{"compound": "C2 Si1 Ti1", "space_group": "No. 160", "method": "DFT-PBEsol", "enthalpy of formation [eV atom⁻¹]": -0.09}
{"compound": "ordered Ta0.75Nb0.25C", "space_group": "No. 65", "method": "PET-MAD-S 1.6 (machine-learned potential)", "enthalpy of formation [eV atom⁻¹]": -0.73}